r2SCAN+U gives La3YCr4O16 (P1) a maximum local magnetic moment of 0.78 μB, a magnetisation μ_0M of 0.15 T and a lowest energy among non-FM spin configurations, referenced to FM of 1 meV per magnetic atom. HSE06+D3 gives rhodium monoboride (F-43m) a magnetic moment of 0.00 Bohr magnetons per atom.